| formula | symmetry | system | functional | remark | result | experiment |
|---|---|---|---|---|---|---|
| BiSb3Te6 | Cm, #8 | neutral V_Te (site 4 of 6), 30-atom supercell, referenced to the pure elements | PBE+D4 | - | formation enthalpy 1.3 eV | - |
| stannite-type Cu2HgGeS4 | - | Cd_Cu, 10% Cd doping | vdW-DF | - | calculated HOMO-LUMO gap 0.000 eV | - |
| ZrTiSe4 | P2/m | sheet, 1 layer | r²SCAN+D3(BJ) | - | calculated band gap 0.0 eV | - |
| rocksalt zirconium nitride | Fm-3m, #225 | Ti_Zr, 1-in-16 replacement | PBE | - | a-axis lattice constant 4.578 Å; doped-site bond distance d_avg, averaged over the 6 nearest neighbours 2.246 Å; lattice volume change on a per-atom basis -1.144 % | - |
| Ge3C | P-6m2, #187 | (11-20) surface, thickness t = 7.3 Å | PET-OMat-S (machine-learned potential) | - | surface formation energy 0.0 J m⁻² | - |
| HZO | P2_1/m, #11 | (010) surface, thickness t = 7.2 Å | HSE06@PBE | - | calculated smallest valence-to-conduction band gap at the same k-point 5.487 eV | - |
| MgZnO2 | Cm | (010) surface, 5.0 Å film | HSE06@PBE | - | ionization potential (IP) 7.1 eV | - |
| Ta2Mo2CN | I-4m2, #119 | - | PBEsol | - | a-axis lattice constant 4.334 Å; c 8.026 Å; density 12.77 g/cm3; mean nearest-neighbour distance 2.092 Å; separation of the closest pair of atoms 2.091 Å | - |
| CdHgZn3S5 | R3m, #160 | (11-20) surface, thickness t = 7.8 Å | HSE06 | - | calculated smallest valence-to-conduction band gap at the same k-point 2.722 eV | - |
| chalcopyrite-type zinc tin antimonide | - | (110) surface, thickness t = 4.4 Å | HSEsol | - | ionization potential (IP) 5.2 eV | - |
| SnSiO4 | Cmmm | (010) surface, 6.4 Å film | PBEsol | - | surface formation energy 1.1 J m⁻² | - |
| SrBiO2Br | Cmcm, #63 | (100) surface, thickness t = 8.8 Å | PBE | - | mean nearest-neighbour distance 2.438 Å; film thickness t from the outermost nuclear positions 8.660 Å; separation of the closest pair of atoms 2.090 Å | - |
| YCl | - | sheet | PBEsol | doubtful | electronic DOS in a window of about ±0.4 eV centered on the Fermi energy 1.063 states/eV per atom | - |
| HgMgSeTe | R3m, #160 | - | PBE+D3(BJ) | doubtful: it includes the strain energy of another functional's geometry | formation energy from the elements -0.6 eV atom⁻¹ | - |
| TlGaSe2 | P-6m2 | - | LDA | - | calculated HOMO-LUMO gap 0.074 eV | - |
| ZrSi3O8 | P3 | neutral Si vacancy (site 3 of 3), 36-atom cell | PBEsol | - | mean radial shift ⟨Δr⟩ of the defect's first neighbours (negative if inward) 0.008 Å; largest displacement of a host atom 1.494 Å | - |
| In5P4As | R3m, #160 | - | PBE | - | formation energy from the elements -0.3 eV atom⁻¹ | - |
| Cd4S3O | P-43m | - | r2SCAN | doubtful: it includes the strain energy of another functional's geometry | formation energy from the elements -0.8 eV atom⁻¹ | - |
| Mg2PdAg | Cmmm | Cd substituting for Ag, under +1.2% of biaxial strain in the (110) plane, 1 in 8 | PBE | - | electronic DOS in a window of about ±0.4 eV centered on the Fermi energy 0.350 states/eV per atom | - |
| Ti2CO | R-3m, #166 | (11-20) surface, thickness t = 4.5 Å | MACE-MPA-0 (machine-learned potential) | - | surface formation energy 2.8 J m⁻² | - |
| BiSbSeTe2 | C2/m | - | rev-vdW-DF2 | - | volume per atom 32 Å3/atom | - |
| Hf3TiN4 | P-1, #2 | Zr_Hf (site 2 of 2), +1.5% (010) biaxial strain ({110} of the parent cubic lattice), 1 out of 12 replaced | MACE-MPA-0 (machine-learned potential) | - | substitution energy E_sub 0.2 eV | - |
| cinnabar (mercury sulfide) | P3_221, #154 | - | SCAN | - | calculated smallest valence-to-conduction band gap at the same k-point 1.291 eV | band gap 2.0 eV (α (cinnabar, hexagonal)) |
| Sb2SeTe2 | - | 2D sheet | HSE06 | - | calculated widest gap in the density of states around EF 1.293 eV; calculated HOMO-LUMO gap 1.293 eV | - |
| YSc2InN4 | I-4m2, #119 | (100) surface, thickness t = 6.9 Å | PBE | doubtful: it includes the strain energy of another functional's geometry | surface formation energy 1.0 J m⁻² | - |
| TiSeTe | P3m1, #156 | 2D sheet, 2L | PBE+D3(BJ) | doubtful | work function φ 4.8 eV | - |
| Ga3AlAs2P2 | P1, #1 | Pb_Ga (site 3 of 3), 1-in-12 replacement | PBEsol | doubtful: the moment doesn't fit the electron count, so bands are partly filled on this k-mesh | calculated widest gap in the density of states around EF 0.800 eV; calculated HOMO-LUMO gap 0.000 eV | - |
| LaNi4Al | P-6m2, #187 | Sn_Al, 1-in-6 replacement | PBEsol | - | a-axis lattice constant 5.144 Å; c 3.844 Å; doped-site bond distance d_avg, averaged over the 6 nearest neighbours 2.516 Å; lattice volume change on a per-atom basis 1.572 % | - |
| TiNbGe4 | F222, #22 | (110) surface, thickness t = 8.6 Å | LDA | doubtful: it includes the strain energy of another functional's geometry | surface formation energy 2.1 J m⁻² | - |
| germanium phosphide | - | 2D sheet | revTPSS | - | conduction band minimum below the vacuum level 3.9 eV | - |
| Li2MgZrO4 | I-4m2, #119 | (100) surface, thickness t = 8.4 Å | MACE-MPA-0 (machine-learned potential) | - | surface formation energy 0.7 J m⁻² | - |
| NiAu | R-3m, #166 | (10-10) surface, thickness t = 6.5 Å | PBEsol | - | work function φ 5.1 eV | - |